First-principles data

We ran PW91 on MgZnO2 in P3m1 and found that its total energy with respect to the C2 structure is -22.00 meV atom⁻¹.